Simulation summary

Crystal & Space group & System & Functional & Remark & Result \\
\hline
orthorhombic BaSrMg$_{2}$SeS$_{3}$ & No. 25 & - & optB88-vdW & - & orientationally averaged effective hole mass (harmonic average) 0.583 mₑ; enthalpy of mixing ΔH$_{mix}$ from the Pmm2 end members Ba$_{2}$Mg$_{2}$SeS$_{3}$ and Sr$_{2}$Mg$_{2}$SeS$_{3}$ 11.36 meV/atom \\
orthorhombic Al$_{5}$As$_{2}$Sb$_{3}$ & No. 44 & - & r2SCAN & - & orientationally averaged effective hole mass (harmonic average) 0.303 mₑ \\
tetragonal CsK$_{2}$AsO$_{4}$ & No. 121 & - & MACE-MPA-0 (machine-learned potential) & - & C$_{44}$ 11.78 GPa; Poisson's ratio (Voigt–Reuss–Hill average) 0.358; polycrystalline longitudinal sound velocity 3.601 km s⁻¹; polycrystalline shear wave velocity 1.693 km s⁻¹; Debye temperature derived from elastic moduli 204.5 K \\
tetragonal MgGa$_{2}$SnAs$_{4}$ & No. 121 & - & r2SCAN & - & m$_{e}$* 0.06 mₑ \\
tetragonal FeMn$_{4}$ & No. 87 & - & MEAM (force field) & not the ground state & bulk modulus K 140 GPa \\
trigonal HgCd$_{3}$SeTe$_{3}$ & No. 156 & - & r2SCAN & - & m$_{e}$* 0.05 mₑ \\
Ta3NbAs4 & C2 & - & PBEsol & - & polycrystalline shear wave velocity 3.057 km s⁻¹; Debye temperature derived from elastic moduli 393.1 K \\
CsCl-type PdIn & - & +2% biaxial strain in the (111) plane, other dimensions held & r²SCAN+rVV10 & - & N(E) within ~0.2 eV of E$_{F}$ 0.332 states/eV per atom; average Fermi velocity 10.62 10⁵ m/s; strain energy 12.25 meV/atom; mean in-plane stress σ$_{∥}$ (positive = tensile) 5.551 GPa \\
ZrTiSi2 & Pmc21 & - & r²SCAN+rVV10 & - & calculated energy band gap 0.00 eV \\
hexagonal BaInBO$_{3}$F$_{2}$ & No. 176 & - & PET-MAD-S 1.6+D3(BJ) (machine-learned potential) & - & bulk modulus K 75 GPa \\
triclinic Mg$_{2}$Si$_{3}$GeO$_{10}$ & No. 2 & - & MACE-MPA-0 (machine-learned potential) & - & mean atomic volume 10.3 Å^3/atom \\
orthorhombic Y$_{2}$AlSi$_{2}$ & No. 71 & - & r2SCAN & - & ρ(300 K) 25.8 micro-ohm cm \\
FeAlGe & P4/nmm & +2.25% shear strain between [110] and [001] & LDA & - & N(E) within ~0.2 eV of E$_{F}$ 0.592 states/eV per atom \\
orthorhombic Nb$_{4}$CN$_{3}$ & No. 42 & - & HSE06 & - & N(E) within ~0.4 eV of E$_{F}$ 0.314 states/eV per atom; isotropic shear modulus μ (Hill approximation) 218.9 GPa; VRH-averaged elastic modulus E 539.0 GPa; highest zone-center phonon frequency of the computed cell 652.4 cm^-1; enthalpy of mixing ΔH$_{mix}$ from the P$\bar{6}$m2 end members NbN and NbC -21.55 meV/atom; Poisson's ratio (Voigt–Reuss–Hill average) 0.232 \\
tetragonal Hg$_{5}$S$_{4}$Se & No. 139 & - & PBEsol & - & heat of formation -0.08 eV atom⁻¹ \\
orthorhombic BaSrCuAs$_{2}$ & No. 36 & - & PET-OMat-S (machine-learned potential) & doubtful: it relaxed to a cell whose proportions differ from the given one's by over 8%; without LO-TO splitting & top zone-centre optical mode 207 cm^-1 \\
tetragonal CuTlTe$_{2}$ & No. 122 & -0.5% biaxial strain in the (001) plane & HSE06 & - & mean atomic volume 31.3 Å^3/atom \\
K2PtSe2 & Immm & - & r2SCAN & - & calculated energy band gap 1.20 eV \\
tetragonal TaMo$_{7}$ & No. 139 & - & PET-OMat-S (machine-learned potential) & - & mean atomic volume 16.1 Å^3/atom \\
cubic BNbO$_{4}$ & No. 216 & - & SevenNet-0 (machine-learned potential) & - & polycrystalline longitudinal sound velocity 8.305 km s⁻¹; polycrystalline shear wave velocity 3.450 km s⁻¹; Debye temperature derived from elastic moduli 438.1 K \\
rhombohedral Cd$_{3}$HgS$_{3}$Te & No. 160 & - & LC-ωPBE & - & bulk modulus K 65 GPa \\
Ag2CoAl3 & P4/mmm & - & HSE06 & - & heat of formation -0.21 eV atom⁻¹ \\
trigonal LiTlGeF$_{6}$ & No. 149 & - & r²SCAN+rVV10 & - & orientationally averaged effective hole mass (harmonic average) 1.259 mₑ \\
orthorhombic Hf$_{2}$Sb & No. 69 & - & optPBE-vdW & - & calculated energy band gap 0.00 eV \\